Simulation summary

When the aqueous cleavage of the In-O bond of In(OH)2(H2O)-OSn(OH)3 (a cluster model of an oxide of In, Ga, Zn or Sn, such as IGZO or ITO) by H3PO4 (3 further explicit waters, etchant at 1 mol/L, a path on which the metal first binds the new group) is calculated with ωB97M-V/SMD//B3LYP-D4 (remark: this method missed its lab check; in ωB97M-V/SMD it lies below a neighboring minimum, so is no barrier from that side; includes the metal's uptake of water; the metal may hold too few waters; forms with a further bridge, which can be much lower, were left out), the Gibbs free energy of the first transition state (In-O bond formation) relative to the separated reactants at 25 °C is -82.9 kJ/mol.
When wurtzite AlN alloyed with Sr and Zr at 4.17% and 4.17% of the cation sites, respectively (zero stress, one Al44Sr2Zr2N48 special quasirandom structure (SQS)) is calculated with PBEsol, the low-frequency dielectric constant for E ⊥ c, clamped cell is 9.08 and the ε_∥(0) for E ∥ c at fixed strain is 11.70.
We ran optB88-vdW//rev-vdW-DF2 on the reaction Al(CH3)3* → Al(CH3)2* + CH3* on Al-terminated θ-CuAl2(001) precovered with 1.6 dmap per nm² (1.83 nm² cell, dmap: 1-dimethylamino-2-propoxide) (remark: the same calculation in rev-vdW-DF2 missed its lab check on clean surfaces' barriers; the layer rearranges into a higher form than its reference, and a lower one may exist) and found that its activation barrier relative to the adsorbed reactant is 0.41 eV and its saddle-point energy with respect to the gaseous reactant is -0.72 eV.
When the aqueous cleavage of the Si-Cl bond of Si(OSiH3)(OH)2-Cl (a cluster model of SiO2 with leftover Cl) by acid hydrolysis with H3O⁺ (with 3 extra explicit water molecules and 1 M etchant, via an associative route) is calculated with PBE0-D3(BJ)/SMD//B3LYP-D4 (remark: this method missed its lab check; probably too high, as the hydronium must stay beside the bond), the complexation free energy at 25 °C (reactant complex minus separated reactants) is 26.1 kJ/mol, the Gibbs free energy of the first transition state (Si-O bond formation) relative to the separated reactants at 25 °C is 61.8 kJ/mol, the ΔG of the adduct intermediate with respect to the separate reactants at 25 °C is 60.3 kJ/mol, the G(TS2) − G(separated reactants) for Si–Cl bond breaking with H transfer at 25 °C is 58.7 kJ/mol and the G_rel of the product complex (25 °C, reference: infinitely separated reactants) is 24.9 kJ/mol.
When tungsten (110) surface, bare before adsorption, with 10.6 × 10¹⁴ O atoms/cm² adsorbed (A = 0.85 nm² per surface cell) is calculated with rev-vdW-DF2//r2SCAN+rVV10 (remark: r2SCAN+rVV10 missed its lab check on level shifts), the E_vac − E_F is 5.79 eV and the change in surface work function compared with the surface before modification is 0.79 eV.
When the reaction MoCp(CO)(NO)* → MoCp(CO)* + NO* on Mo(111) is calculated with harmonic transition-state theory on r2SCAN+rVV10//rev-vdW-DF2 (remark: the same calculation in rev-vdW-DF2 missed its lab check on barriers; the saddle has no imaginary mode on a rigid slab), the log10(k_f/s⁻¹) at 200 °C is 10.8, the log10(k_f/s⁻¹) at 300 °C is 11.0, the log10(k_f/s⁻¹) at 400 °C is 11.2 and the log₁₀(k_−1/s⁻¹), reverse step, per site with θ = 1 for each reacting adsorbate, T = 300 °C is 9.7.
When a perovskite SrHfO3 supercell of 8 formula units with 1 Hf replaced by Y and 1 H added interstitially (most favorable arrangement found, cell and ions relaxed, space group P1, pseudo-cubic axes with a ≤ b ≤ c, monodomain fixed-strain response at 0 K) is calculated with LDA (remark: not checked against measurements), the secant permittivity along c between ±1 MV/cm is 29.4, the dielectric polarization induced by a c-axis bias of 1 MV/cm of the stiffer polarity is 2.48 μC cm⁻², the charged energy density at 1 MV/cm along c, in the less polarisable sense is 1.24 J/cm³, the field-induced polarisation along c at 1 MV/cm, softer sense is 2.55 μC cm⁻² and the volumetric energy density stored on charging to 1 MV/cm along c with the softer bias polarity is 1.28 J/cm³.
When gaseous LaCl2Br (name: bromodichlorolanthanum) is calculated with B2GP-PLYP-D3(BJ)//ωB97X-D3(BJ), the vertical IE is 10.58 eV.
We ran r2SCAN+rVV10 on the removal of one surface atom as SiF4(g) on 2×1-reconstructed Si0.5Ge0.5(100) surface, one H per dimer atom, after 4.9 H per square nanometre are replaced by F (A = 1.23 nm² per surface cell) (remark: not checked against measurements; a rebuilt layer, which a real surface needn't reach; an upper bound; one random arrangement of the alloy) and found that its energy required for removal at the least strongly held site found, any ligands being taken from the surface is 2.15 eV.
We ran r2SCAN+rVV10 on the reaction Ge2H6 → GeH2(GeH3)* + H* on Ge(100)-(2×1), with one H on each dimer atom (1.28 nm² cell) and found that its length of the new Ge-Ge bond in the product is 2.42 Å and its H-Ge distance of the bond formed in the reaction, in the product geometry is 1.53 Å.
We ran r2SCAN-D4//ωB97X-D3(BJ) on gaseous Ni(vtms)(CO)2 (name: dicarbonyl(vinyltrimethylsilane)nickel) (remark: not checked against measurements) and found that its EA_v is 0.43 eV, its EA_ad is 0.77 eV and its vertical detachment energy of the anion is 1.02 eV.
We ran rev-vdW-DF2 on r2SCAN+rVV10 geometries on one N2 molecule in amorphous silicon nitride with 20 at.% incorporated H (SiN:H, simulated as Si44N62H26) (single-cell bottleneck, ring: 8 Si + 8 N, centre to nearest atom of unperturbed glass: 1.37 Å, shortest contact: N–H 2.02 Å) (remark: not checked against measurements; the glass is a bond-switching model; for the intact gas, which may also react with the glass) and found that its percolation barrier for permeation through the glass, measured from the free gas is 2.18 eV and its overall diffusion barrier along the optimal minimum-energy path (MEP) through the glass, referenced to the lowest-energy site is 2.00 eV.
We ran transition-state theory on rev-vdW-DF2//r2SCAN+rVV10 on the reaction O-H* + Hf(NMe2)4 → O-Hf(NMe2)3* + HNMe2 (Hf(NMe2)4 = tetrakis(dimethylamido)hafnium) at a full inhibitor layer of bis(dimethylamino)dimethylsilane (bound by SiMe2(NMe2)2 + H* → SiC4H12N* + C2H7N; 2.0 per nm²) on non-crystalline TiO2 with 4.1 surface OH groups per square nanometer (1.46 nm² supercell, gas pressure 10 Pa) (remark: not checked against measurements; from a constrained structure, not a true saddle; one patch of a glass that a learned potential made; the true top may be higher; with estimated vibrations) and found that its log10 of the site-normalized net reaction rate in s⁻¹ at 150 °C, with competing channels neglected is -6.7, its log10 of the site-normalized net reaction rate in s⁻¹ at 250 °C, with competing channels neglected is -6.6 and its log10 of the site-normalized net reaction rate in s⁻¹ at 350 °C, with competing channels neglected is -6.5.
We ran r2SCAN on the F-43m phase of InAs with Ge-for-In substitution at 6.25% of the In positions (doping level 1.1×10²¹ cm⁻³) (periodic impurity array (q = 0), undoped r2SCAN+rVV10 latt. params., w/o SOC) (remark: the same calculation in HSE06 missed its lab check; the sampled k-points may miss some valleys) and found that its optical bandgap increase of the undoped host with as many excess electrons in a homogeneous neutralizing background is 1.555 eV, its optical effective mass of the undoped host with the same number of electrons added in a jellium background is 0.256 mₑ and its bare plasma frequency ω_p of the dopant-free host with equally many electrons in jellium is 2.45 eV.
When CCHCH2CHCCH2CH2CHO* dissociation to CCHCH2CHCCH2CH2CO* + H* at the (111) surface of iridium is calculated with rev-vdW-DF2, the C-H separation at the saddle point for the dissociating bond is 1.45 Å, the imaginary frequency of the transition state (magnitude, rigid slab) is 582 1/cm, the q_ads(TS), net Bader charge is -0.87 e and the zero-point vibrational energy correction to the forward reaction barrier is -0.13 eV.
When the reaction N(surface) + 3/2 Cl2(g) → 3 Cl(surface) + 1/2 N2(g) on initially clean AlN(10-10) with 2.2 nm⁻² of N replaced, each by 3 Cl (A = 0.93 nm² per surface cell) is calculated with RPBE//r2SCAN+rVV10 (remark: not checked against measurements), the average reaction energy from zero to this coverage is -5.85 eV.